DFT results

the reaction CH3CH(CH3)N* → CH3C(CH3)N* + H* on Si-terminated CoSi2(111) / harmonic transition-state theory on optB88-vdW//rev-vdW-DF2 (remark: the same calculation in rev-vdW-DF2 missed its lab check on barriers) / log10 of the forward rate coefficient in s⁻¹ at 200 °C 8.6 / log10 of the forward rate coefficient in s⁻¹ at 300 °C 9.4 / log10 of the forward rate coefficient in s⁻¹ at 400 °C 9.9 / log10 of the reverse reaction rate per site in s⁻¹ at unit coverages and 300 °C 3.2
reaction Cu(acac)* + O* → Cu* + CH3C(O)2CHC(CH3)O* on Cu(111), acac: acetylacetonate / harmonic transition-state theory on optB88-vdW//rev-vdW-DF2 (remark: the same calculation in rev-vdW-DF2 missed its lab check on barriers; the saddle is only one stage's, and another may be higher; DFT didn't follow the whole path) / common logarithm of the rate constant of the forward reaction in s⁻¹ per site, at 200 °C and unit coverages -1.3 / common logarithm of the rate constant of the forward reaction in s⁻¹ per site, at 300 °C and unit coverages 0.8 / common logarithm of the rate constant of the forward reaction in s⁻¹ per site, at 400 °C and unit coverages 2.3 / log10 of the reverse reaction rate per site in s⁻¹ at unit coverages and 300 °C 10.0
reaction CuCl* → Cu* + Cl* on Al-terminated θ-CuAl2(001) precovered with 2.7 Al per nm², 1.46 nm² cell / harmonic transition-state theory on rev-vdW-DF2 (remark: this method missed its lab check on clean surfaces' barriers; the surface itself rearranges; an adsorbed state may be short-lived; the saddle has no imaginary mode on a rigid slab) / log10 of the forward rate coefficient in s⁻¹ at 200 °C 11.8 / log10 of the forward rate coefficient in s⁻¹ at 300 °C 11.9 / log10 of the forward rate coefficient in s⁻¹ at 400 °C 12.0
the reaction Al(CH3)3* → Al(CH3)2* + CH3* on Mo(110) precovered with 7.1 F per nm², 1.12 nm² cell / harmonic transition-state theory on rev-vdW-DF2 (remark: this method missed its lab check on clean surfaces' barriers; the layer rearranges into a higher form than its reference, and a lower one may exist; no saddle, as the path falls straight to the products; may be too fast, as any rise to the separated fragments isn't counted) / log10 of the forward rate coefficient in s⁻¹ at 200 °C 12.6 / log10 of the forward rate coefficient in s⁻¹ at 300 °C 12.7 / log10 of the forward rate coefficient in s⁻¹ at 400 °C 12.8 / decadic logarithm of the reactive sticking coefficient at 300 °C in the absence of blocking by the layer 0.0
surface reaction AlF$_{2}$_ads → AlF_ads + F_ads on RhAl(110), Al/Rh termination / harmonic transition-state theory on rev-vdW-DF2 (remark: this method missed its lab check on barriers) / log10 of the forward rate coefficient in s⁻¹ at 200 °C 4.3 / log10 of the forward rate coefficient in s⁻¹ at 300 °C 5.8 / log10 of the forward rate coefficient in s⁻¹ at 400 °C 6.9 / log10 of the reverse reaction rate per site in s⁻¹ at unit coverages and 300 °C 10.8
c-[C(C)CCHCHCH]* → CCHCHCHCC* on Ir(211) / harmonic transition-state theory on r2SCAN+rVV10//rev-vdW-DF2 (remark: the same calculation in rev-vdW-DF2 missed its lab check on barriers) / log10 of the forward rate coefficient in s⁻¹ at 200 °C 1.1 / log10 of the forward rate coefficient in s⁻¹ at 300 °C 3.3 / log10 of the forward rate coefficient in s⁻¹ at 400 °C 4.9 / log10(k_−1/s⁻¹), reverse step, T = 300 °C 3.0
the reaction CH3NH* → CH2NH* + H* on Ni/Si-terminated NiSi(010) (axes b < a < c) / harmonic transition-state theory on r2SCAN+rVV10//rev-vdW-DF2 (remark: the same calculation in rev-vdW-DF2 missed its lab check on barriers; the barrier may be too low, as DFT didn't follow the whole path) / log10 of the forward rate coefficient in s⁻¹ at 200 °C 6.2 / log10 of the forward rate coefficient in s⁻¹ at 300 °C 7.3 / log10 of the forward rate coefficient in s⁻¹ at 400 °C 8.2 / log10 of the reverse reaction rate per site in s⁻¹ at unit coverages and 300 °C 2.2
surface reaction HCO_ads → CO_ads + H_ads on single-crystal Pt(111) / harmonic transition-state theory on optB88-vdW//rev-vdW-DF2 (remark: the same calculation in rev-vdW-DF2 missed its lab check on barriers) / log10 of the forward rate coefficient in s⁻¹ at 200 °C 9.9 / log10 of the forward rate coefficient in s⁻¹ at 300 °C 10.3 / log10 of the forward rate coefficient in s⁻¹ at 400 °C 10.6 / log10 of the reverse reaction rate per site in s⁻¹ at unit coverages and 300 °C 2.3
dissociation of adsorbed SiH$_{2}$I$_{2}$ into adsorbed SiHI$_{2}$ and an adsorbed H atom on Si-terminated MnP-type RhSi(011) (axes b < a < c) / harmonic transition-state theory on optB88-vdW//rev-vdW-DF2 (remark: the same calculation in rev-vdW-DF2 missed its lab check on barriers; it probably has a faster way to split; the saddle is mainly another motion than the bond's breaking) / log10 of the forward rate coefficient in s⁻¹ at 200 °C 11.7 / log10 of the forward rate coefficient in s⁻¹ at 300 °C 11.9 / log10 of the forward rate coefficient in s⁻¹ at 400 °C 11.9 / log10 of the reverse reaction rate per site in s⁻¹ at unit coverages and 300 °C 0.9 / log10 of the probability of reaction per surface impingement from the gas at 300 °C 0.0
the reaction CHC(C)C* → CHCC* + C* on Ru(10-15) / harmonic transition-state theory on optB88-vdW//rev-vdW-DF2 (remark: the same calculation in rev-vdW-DF2 missed its lab check on barriers) / log10 of the forward rate coefficient in s⁻¹ at 200 °C 6.4 / log10 of the forward rate coefficient in s⁻¹ at 300 °C 7.6 / log10 of the forward rate coefficient in s⁻¹ at 400 °C 8.5 / log10 of the reverse reaction rate per site in s⁻¹ at unit coverages and 300 °C -3.2
reaction cyclo[CCCHCHCH]* → CHCHCHCC* on Mo/N-terminated β-Mo2N(001) / harmonic transition-state theory on optB88-vdW//rev-vdW-DF2 (remark: the same calculation in rev-vdW-DF2 missed its lab check on barriers) / log10 of the forward rate coefficient in s⁻¹ at 200 °C 0.1 / log10 of the forward rate coefficient in s⁻¹ at 300 °C 2.4 / log10 of the forward rate coefficient in s⁻¹ at 400 °C 4.0 / log10(k_−1/s⁻¹), reverse step, T = 300 °C 1.9
surface reaction CH$_{3}$N(CH$_{2}$)CH$_{2}$_ads → CH$_{3}$N(CH)CH$_{2}$_ads + H_ads on IrAl(110), Al/Ir termination / harmonic transition-state theory on r2SCAN+rVV10//rev-vdW-DF2 (remark: the same calculation in rev-vdW-DF2 missed its lab check on barriers) / log10 of the forward rate coefficient in s⁻¹ at 200 °C 4.0 / log10 of the forward rate coefficient in s⁻¹ at 300 °C 5.6 / log10 of the forward rate coefficient in s⁻¹ at 400 °C 6.7 / log10 of the reverse reaction rate per site in s⁻¹ at unit coverages and 300 °C 0.6
Al(CH$_{3}$)ClF(ads) → Al(CH$_{3}$)Cl(ads) + F(ads) on Al-terminated γ-TiAl(110) / harmonic transition-state theory on RPBE//rev-vdW-DF2 / log10 of the forward rate coefficient in s⁻¹ at 200 °C 7.5 / log10 of the forward rate coefficient in s⁻¹ at 300 °C 8.5 / log10 of the forward rate coefficient in s⁻¹ at 400 °C 9.2 / log10 of the reverse reaction rate per site in s⁻¹ at unit coverages and 300 °C 11.6 / log10 of the probability of reaction per surface impingement from the gas at 300 °C -0.2
surface reaction CH$_{3}$CHCHC_ads → CH$_{2}$CHCHC_ads + H_ads on single-crystal Rh(211) / harmonic transition-state theory on r2SCAN+rVV10//rev-vdW-DF2 (remark: the same calculation in rev-vdW-DF2 missed its lab check on barriers; the slab's lower magnetic state isn't used) / log10 of the forward rate coefficient in s⁻¹ at 200 °C 10.8 / log10 of the forward rate coefficient in s⁻¹ at 300 °C 11.1 / log10 of the forward rate coefficient in s⁻¹ at 400 °C 11.2 / log10 of the reverse reaction rate per site in s⁻¹ at unit coverages and 300 °C 6.8
reaction chain-C6* → 2 CCC* on Si-terminated tetragonal WSi2(112), chain-C6: a chain of bare carbon atoms / harmonic transition-state theory on r2SCAN+rVV10//rev-vdW-DF2 (remark: the same calculation in rev-vdW-DF2 missed its lab check on barriers) / log10 of the forward rate coefficient in s⁻¹ at 200 °C -14.5 / log10 of the forward rate coefficient in s⁻¹ at 300 °C -9.5 / log10 of the forward rate coefficient in s⁻¹ at 400 °C -6.0
reaction N2H4* + CH3O* → CH3OH* + NH2NH* on N-terminated ε-TaN(10-11) / harmonic transition-state theory on RPBE//rev-vdW-DF2 / common logarithm of the rate constant of the forward reaction in s⁻¹ per site, at 200 °C and unit coverages 3.5 / common logarithm of the rate constant of the forward reaction in s⁻¹ per site, at 300 °C and unit coverages 5.1 / common logarithm of the rate constant of the forward reaction in s⁻¹ per site, at 400 °C and unit coverages 6.3 / log10 of the reverse reaction rate per site in s⁻¹ at unit coverages and 300 °C 6.5
breakdown of CHC already adsorbed on Si-terminated NiSi$_{2}$(111) into CH* and adsorbed C / harmonic transition-state theory on r2SCAN+rVV10//rev-vdW-DF2 (remark: the same calculation in rev-vdW-DF2 missed its lab check on barriers; the surface itself rearranges) / log10 of the forward rate coefficient in s⁻¹ at 200 °C -13.7 / log10 of the forward rate coefficient in s⁻¹ at 300 °C -9.0 / log10 of the forward rate coefficient in s⁻¹ at 400 °C -5.8 / log10 of the reverse reaction rate per site in s⁻¹ at unit coverages and 300 °C 6.1
CHCCHCCH* → CHCCH* + CHC* on Al-terminated RuAl(100) / harmonic transition-state theory on rev-vdW-DF2 (remark: this method missed its lab check on barriers; no saddle was found on the path) / log10 of the forward rate coefficient in s⁻¹ at 200 °C -3.9 / log10 of the forward rate coefficient in s⁻¹ at 300 °C -0.7 / log10 of the forward rate coefficient in s⁻¹ at 400 °C 1.5 / log10 of the reverse reaction rate per site in s⁻¹ at unit coverages and 300 °C 6.4
cleavage of one Al–I bond of Al(acac)I2* to yield Al(acac)I* and I* on the Al/Ni-terminated (110) surface of NiAl, acac: acetylacetonate / harmonic transition-state theory on r2SCAN+rVV10//rev-vdW-DF2 (remark: the same calculation in rev-vdW-DF2 missed its lab check on barriers) / log10 of the forward rate coefficient in s⁻¹ at 200 °C 9.7 / log10 of the forward rate coefficient in s⁻¹ at 300 °C 10.2 / log10 of the forward rate coefficient in s⁻¹ at 400 °C 10.6 / log10 of the reverse reaction rate per site in s⁻¹ at unit coverages and 300 °C -0.3 / log10 of the probability of reaction per surface impingement from the gas at 300 °C 0.0
dissociation of CH$_{4}$* into CH$_{3}$* and H* on Si-terminated hexagonal MoSi$_{2}$(10$\bar{1}$1) / harmonic transition-state theory on optB88-vdW//rev-vdW-DF2 (remark: the same calculation in rev-vdW-DF2 missed its lab check on barriers) / log10 of the forward rate coefficient in s⁻¹ at 200 °C -5.1 / log10 of the forward rate coefficient in s⁻¹ at 300 °C -2.5 / log10 of the forward rate coefficient in s⁻¹ at 400 °C -0.6 / log10 of the reverse reaction rate per site in s⁻¹ at unit coverages and 300 °C -2.7 / log10 of the probability of reaction per surface impingement from the gas at 300 °C -13.5
surface reaction SiHF_ads → SiH_ads + F_ads on CoSi(100), Co/Si termination / harmonic transition-state theory on r2SCAN+rVV10//rev-vdW-DF2 (remark: the same calculation in rev-vdW-DF2 missed its lab check on barriers; the slab's lower magnetic state isn't used) / log10 of the forward rate coefficient in s⁻¹ at 200 °C 4.9 / log10 of the forward rate coefficient in s⁻¹ at 300 °C 6.3 / log10 of the forward rate coefficient in s⁻¹ at 400 °C 7.3 / log10 of the reverse reaction rate per site in s⁻¹ at unit coverages and 300 °C 9.7
reaction H2O* + Cl* → HCl* + OH* on Si/Ti-terminated C54-TiSi2(131) (axes a < b < c) / harmonic transition-state theory on rev-vdW-DF2 (remark: this method missed its lab check on barriers; freeing the products takes more than this barrier; a reactant or product has no intact minimum) / common logarithm of the rate constant of the forward reaction in s⁻¹ per site, at 200 °C and unit coverages 0.1 / common logarithm of the rate constant of the forward reaction in s⁻¹ per site, at 300 °C and unit coverages 2.3 / common logarithm of the rate constant of the forward reaction in s⁻¹ per site, at 400 °C and unit coverages 3.8
reaction Ti(N(CH3)2)2(NH)Cl2* → Ti(N(CH3)2)2(NH)Cl* + Cl* on N/Ti-terminated TiN(100) / harmonic transition-state theory on r2SCAN+rVV10//rev-vdW-DF2 (remark: the same calculation in rev-vdW-DF2 missed its lab check on barriers) / log10 of the forward rate coefficient in s⁻¹ at 200 °C 6.4 / log10 of the forward rate coefficient in s⁻¹ at 300 °C 7.6 / log10 of the forward rate coefficient in s⁻¹ at 400 °C 8.4 / log10 of the reverse reaction rate per site in s⁻¹ at unit coverages and 300 °C 5.3
elementary step MoOBr$_{4}$* + * → MoOBr$_{3}$* + Br* on Mo$_{3}$Si(110) with Si termination / harmonic transition-state theory on r2SCAN+rVV10//rev-vdW-DF2 (remark: the same calculation in rev-vdW-DF2 missed its lab check on barriers) / log10 of the forward rate coefficient in s⁻¹ at 200 °C 11.4 / log10 of the forward rate coefficient in s⁻¹ at 300 °C 11.6 / log10 of the forward rate coefficient in s⁻¹ at 400 °C 11.7 / log10 of the reverse reaction rate per site in s⁻¹ at unit coverages and 300 °C 5.1 / log10 of the probability of reaction per surface impingement from the gas at 300 °C 0.0
the reaction CH3C(CH2)N* + O* → CH3C(CH)N* + OH* on Co(0001) / harmonic transition-state theory on rev-vdW-DF2 (remark: this method missed its lab check on barriers) / common logarithm of the rate constant of the forward reaction in s⁻¹ per site, at 200 °C and unit coverages 2.4 / common logarithm of the rate constant of the forward reaction in s⁻¹ per site, at 300 °C and unit coverages 4.3 / common logarithm of the rate constant of the forward reaction in s⁻¹ per site, at 400 °C and unit coverages 5.6 / log10 of the reverse reaction rate per site in s⁻¹ at unit coverages and 300 °C 6.3
*CHNH$_{2}$ decomposition to *NH$_{2}$ + *CH over the Si-terminated (021) facet of ZrSi$_{2}$ (lattice constants c < a < b) / harmonic transition-state theory on rev-vdW-DF2 (remark: this method missed its lab check on barriers) / log10 of the forward rate coefficient in s⁻¹ at 200 °C -0.1 / log10 of the forward rate coefficient in s⁻¹ at 300 °C 2.2 / log10 of the forward rate coefficient in s⁻¹ at 400 °C 3.9 / log10 of the reverse reaction rate per site in s⁻¹ at unit coverages and 300 °C -11.2
elementary step AlBrCl$_{3}$* + * → AlBrCl$_{2}$* + Cl* on Al$_{3}$Ta(110) with Al termination / harmonic transition-state theory on r2SCAN+rVV10//rev-vdW-DF2 (remark: the same calculation in rev-vdW-DF2 missed its lab check on barriers) / log10 of the forward rate coefficient in s⁻¹ at 200 °C 12.0 / log10 of the forward rate coefficient in s⁻¹ at 300 °C 12.0 / log10 of the forward rate coefficient in s⁻¹ at 400 °C 12.1 / log10 of the reverse reaction rate per site in s⁻¹ at unit coverages and 300 °C 9.9
the reaction HCl* + O* → OH* + Cl* on Ru/Si-terminated CsCl-type RuSi(110) / harmonic transition-state theory on r2SCAN+rVV10//rev-vdW-DF2 (remark: the same calculation in rev-vdW-DF2 missed its lab check on barriers) / common logarithm of the rate constant of the forward reaction in s⁻¹ per site, at 200 °C and unit coverages 11.3 / common logarithm of the rate constant of the forward reaction in s⁻¹ per site, at 300 °C and unit coverages 11.4 / common logarithm of the rate constant of the forward reaction in s⁻¹ per site, at 400 °C and unit coverages 11.5 / log10 of the reverse reaction rate per site in s⁻¹ at unit coverages and 300 °C 7.0
elementary step SiF$_{2}$* + * → SiF* + F* on Mo$_{5}$Si$_{3}$(110) with Si termination / harmonic transition-state theory on optB88-vdW//rev-vdW-DF2 (remark: the same calculation in rev-vdW-DF2 missed its lab check on barriers) / log10 of the forward rate coefficient in s⁻¹ at 200 °C 2.2 / log10 of the forward rate coefficient in s⁻¹ at 300 °C 3.9 / log10 of the forward rate coefficient in s⁻¹ at 400 °C 5.2 / log10 of the reverse reaction rate per site in s⁻¹ at unit coverages and 300 °C 8.5 / log10 of the probability of reaction per surface impingement from the gas at 300 °C 0.0
breakdown of surface-bound CH$_{2}$NH to adsorbed CH$_{2}$ and NH fragments on (010)-oriented ScSi (Sc/Si surface termination, unit cell edges c < a < b) / harmonic transition-state theory on RPBE//rev-vdW-DF2 (remark: the program warned about an electronic state) / log10 of the forward rate coefficient in s⁻¹ at 200 °C -4.3 / log10 of the forward rate coefficient in s⁻¹ at 300 °C -1.3 / log10 of the forward rate coefficient in s⁻¹ at 400 °C 0.9 / log10 of the reverse reaction rate per site in s⁻¹ at unit coverages and 300 °C 0.1 / log10 of the probability of reaction per surface impingement from the gas at 300 °C -8.1